Simulation summary

a T-phase (P42/nmc) HfO₂ (110) film with 6 layers of metal ions and vacuum on both sides (clean surfaces, biaxial strain ε = -1.5%, indices of the 3.6 × 3.6 × 5.2 Å bulk cell) was studied in one-shot HSE06 on r2SCAN+rVV10 orbitals and geometries (remark: not checked against measurements), where its energy of the equally strained crystal that it was cut from relative to the bulk monoclinic (P21/c) phase without strain equals 181.1 meV per cation. the wet-etch step in which HCl in water breaks the Sc-N bond of the ScN cluster model Sc(OH)₂(H₂O)-NHSc(OH)₂(H₂O) (explicit solvation by 3 extra waters, 1 molar etchant in preassociated form, bond from metal to entering group formed first) was studied in ωB97M-V/C-PCM//B3LYP-D4 (remark: this method missed its lab check; the metal has fewer neighbors than in many solids, so may react far more easily than its film; the metal may hold too few waters; ωB97M-V's barriers on metals are below measured ones; forms with a further bridge, which can be much lower, were left out), where its Gibbs energy barrier at 25 °C (largest rise from the reactants or any minimum reached first) equals 70.8 kJ/mol and its log10 of the Eyring rate per bond in s⁻¹ (25 °C, 1 mol/L of preassociated etchant) equals 0.4. the gas-phase reaction Hf(OMe)4 + HF → HfF(OMe)3 + MeOH was studied in transition-state theory on PBE0-D3(BJ) (remark: not checked against measurements; the reactants first form a complex; the barrier from the reactants' complex may be much higher), where its log10 of the rate per molecule in s⁻¹ under 100 Pa of the co-reactant (400 °C) equals 6.5. Within rev-vdW-DF2 with HSE06 band edges, Ti_Al in AlAs (Δμi = 0 for all elements, relative to the elemental phases) (remark: not checked against measurements) is found to have a formation energy with Fermi level in mid gap of 1.00 eV and a most stable charge with Fermi level in mid gap of 1 e. Within harmonic transition-state theory on r2SCAN+rVV10//rev-vdW-DF2, the reaction Pt(CH2)(CH3)2(Cp)* → Pt(CH3)2(Cp)* + CH2* on Si-terminated PtSi(011) (axes b < a < c) (remark: the same calculation in rev-vdW-DF2 missed its lab check on barriers) is found to have a log10 of the forward rate constant in s⁻¹ (200 °C) of 1.7, a log10 of the forward rate constant in s⁻¹ (300 °C) of 3.8, a log10 of the forward rate constant in s⁻¹ (400 °C) of 5.3 and a log10 of the backward rate constant in s⁻¹ (300 °C, per site at unit coverages) of 5.2. An O atom (bonded to 1 In, 1 Ga and 1 Zn; to 2 In, 1 Ga and 1 Zn without the defect; 2.94 Å from the defect) at an O vacancy (charge +2; the missing O was bonded to 2 In and 2 Zn; nearest metals In at 2.0 Å, Zn at 2.2 Å, Zn at 2.3 Å, Ga at 3.4 Å and Ga at 3.8 Å) in InGaZnO₄ (amorphous, low density, 5.24 g/cm³) was studied in HSE06 on r2SCAN geometries (remark: such values missed their lab check; a learned potential made the glass; includes a lasting rearrangement of the glass; the sign means little, as η is near 1), where its quadrupole coupling C_Q of ¹⁷O equals 2.61 MHz. an intermediate of the gas-phase reaction Si(OCH3)3(CH2CH2CH3) + cyclo[OSiH2OSiH2OSiH2] → Si(OCH3)2(CH2CH2CH3)(OSiH2OSiH2OSiH2OCH3) (singlet, with both the old and the new bonds; second reactant: a molecular model of a siloxane ring of three Si; surface modeled: silica) was studied in ωB97M-V//ωB97X-D3(BJ) (remark: not checked against measurements), where its enthalpy at 298 K relative to the separated reactants equals 29.0 kJ/mol. a supported Ta_3 cluster on bare TiC(100) was studied in r2SCAN+rVV10 (remark: this method missed its lab check; reactions weren't searched for, so a lower one may exist), where its energy of a form that breaks surface bonds, relative to the lowest intact form equals -0.31 eV. NHNH/Ir(211) was studied in rev-vdW-DF2, where its zero-point energy change on adsorption equals 0.09 eV, its net Bader charge on the adsorbate equals -0.25 e, its work function change on adsorption (one adsorbate per 1.09 nm²) equals -0.94 eV and its highest harmonic wavenumber of the adsorbate equals 3339 cm-1. Co(0001) with an adsorbed Me-amd layer (1.33 nm² cell, Me-amd: N,N'-dimethylacetamidinate) was studied in rev-vdW-DF2, where its work function (3.0 per nm²) equals 2.73 eV, its mean Bader charge per adsorbate (3.0 per nm²) equals -0.54 e, its work function (3.8 per nm²) equals 2.68 eV and its mean Bader charge per adsorbate (3.8 per nm²) equals -0.53 e. the decomposition step of surface-bound cyclic CH(O)CH₂CHCHCHCH₂CH₂CH to cyclic CH(O)CH₂CHCHCHCHCH₂CH plus adsorbed H on Cu(111) was studied in harmonic transition-state theory on rev-vdW-DF2 (remark: this method missed its lab check on barriers), where its log10 of the forward rate constant in s⁻¹ (200 °C) equals 7.0, its log10 of the forward rate constant in s⁻¹ (300 °C) equals 8.1, its log10 of the forward rate constant in s⁻¹ (400 °C) equals 8.9 and its log10 of the backward rate constant in s⁻¹ (300 °C, per site at unit coverages) equals 8.1. F adatom on free-standing monolayer GaS was studied in rev-vdW-DF2 (remark: the same atoms are lower as another defect; not checked against measurements), where its binding energy of the free neutral atom to the sheet (positive if bound) equals 2.60 eV.